{"compound": "Fe3Pd4Ni", "space_group": "I4/mmm", "method": "rVV10", "net magnetization [μB/atom]": 1.4}
{"compound": "Sc4Os3Ru3Co2", "space_group": "R-3m", "system": "(1+1) SL", "method": "BEEF-vdW", "net magnetization [μB/atom]": 0.1}
{"compound": "CaUSi4", "space_group": "I-4m2", "system": "(1+1) SL", "method": "mTASK", "net magnetization [μB/atom]": 0.5}
{"compound": "Eu4Bi2O", "space_group": "I4/mmm", "method": "TASK", "net magnetization [μB/atom]": 4.0}
{"compound": "DyCuOSe", "space_group": "P4/nmm", "method": "optPBE-vdW", "net magnetization [μB/atom]": 1.2}
{"compound": "GdAl2", "space_group": "P6/mmm", "method": "r²SCAN", "net magnetization [μB/atom]": 2.4, "measured": "GdAl2 (Fd-3m): saturation moment per atom 2.37 μB"}
{"compound": "MoWFe2Pt4", "space_group": "P4/mmm", "system": "2 + 2 superlattice", "method": "HSE", "net magnetization [μB/atom]": 0.9}
{"compound": "Zn2VSe2S2", "space_group": "C2", "system": "1 + 1 superlattice", "method": "SCAN", "net magnetization [μB/atom]": 0.1}
{"compound": "V2FeRu", "space_group": "P4/mmm", "system": "1 + 1 superlattice", "method": "TM", "net magnetization [μB/atom]": 0.4}
{"compound": "Fe3CuBi4Te4", "space_group": "Pm", "method": "r²SCAN", "remark": "not the ground state", "net magnetization [μB/atom]": 0.7}
{"compound": "NiPtAuZn", "space_group": "P4/mmm", "system": "(2+2) SL", "method": "r²SCAN", "net magnetization [μB/atom]": 0.2}
{"compound": "FePd2Cu", "space_group": "P4/mmm", "method": "DFT-LDA", "net magnetization [μB/atom]": 0.8}
{"compound": "MoWCo8Pt2", "space_group": "P-4m2", "system": "(1+1) SL", "method": "GGA-PBEsol", "net magnetization [μB/atom]": 0.5}
{"compound": "HfTaMn2", "space_group": "P4/mmm", "method": "r²SCAN", "net magnetization [μB/atom]": 0.1}
{"compound": "Ti2AgAu", "space_group": "P2/m", "system": "(2+2) SL", "method": "r²SCAN", "net magnetization [μB/atom]": 0.6}
{"compound": "WIrCo2", "space_group": "Amm2", "method": "TASK", "net magnetization [μB/atom]": 0.5}
{"compound": "CuNi", "space_group": "P-3m1", "system": "(2+2) SL", "method": "GGA-PBEsol", "net magnetization [μB/atom]": 0.2}
{"compound": "Cr2P", "space_group": "Fm-3m", "method": "DFT-LDA", "net magnetization [μB/atom]": 0.8}
{"compound": "Zr2Fe3W", "space_group": "R-3m", "method": "HSE", "net magnetization [μB/atom]": 1.0}
{"compound": "Pt2NiGa", "space_group": "I4/mmm", "method": "rMGGAC", "net magnetization [μB/atom]": 0.2}
{"compound": "WMnO4", "space_group": "Cmcm", "method": "r²SCAN", "remark": "not the ground state", "net magnetization [μB/atom]": 0.8}
{"compound": "IrCo4Ni", "space_group": "C2", "method": "DFT-LDA", "net magnetization [μB/atom]": 1.0}
{"compound": "NbCrB3", "space_group": "C2/m", "system": "2 + 2 superlattice", "method": "r²SCAN", "net magnetization [μB/atom]": 0.3}
{"compound": "Cr2Ru2Fe2InGa", "space_group": "P-4m2", "system": "1 + 1 superlattice", "method": "optB86b-vdW", "net magnetization [μB/atom]": 0.3}